Calculated properties

With HSE, we obtain for KGd2CuMo4O16 (space group C2/c) a calculated smallest valence-to-conduction band separation at the same k-point of 2.11 eV.
Calculations on Sr2Ca2BiSbO (space group I4mm) with HSE yield a calculated smallest valence-to-conduction band separation at the same k-point of 1.47 eV, a calculated E_gap with SO coupling of 0.89 eV and a calculated minimum vertical band gap in the presence of SOC of 1.00 eV.
With r²SCAN, we obtain for KZnP3O9 (space group R3) a calculated smallest valence-to-conduction band separation at the same k-point of 5.95 eV.
Calculations on Sr2FeO3I (space group P4/nmm) with HSE yield a calculated smallest valence-to-conduction band separation at the same k-point of 3.35 eV and a calculated E_gap with SO coupling of 3.01 eV.
With HSE, we obtain for scandium(III) telluride (space group R-3) a calculated smallest valence-to-conduction band separation at the same k-point of 1.05 eV, a calculated E_gap with SO coupling of 0.56 eV and a calculated minimum vertical band gap in the presence of SOC of 0.70 eV.
Calculations on KBaAmWO6 (space group F-43m) with HSE yield a calculated smallest valence-to-conduction band separation at the same k-point of 2.21 eV.
Calculations on MnCrV4O12 (space group P1) with HSE yield a calculated smallest valence-to-conduction band separation at the same k-point of 1.52 eV.
With r²SCAN, we obtain for Sr2BeSi2O7 (space group P-421m) a calculated smallest valence-to-conduction band separation at the same k-point of 5.90 eV.